formula & space group & theory & heat of formation [eV per atom] \\
\hline
tetragonal ThMn$_4$P$_2$ & P4$_2$/mnm, No. 136 & r2SCAN+rVV10 & -0.7 \\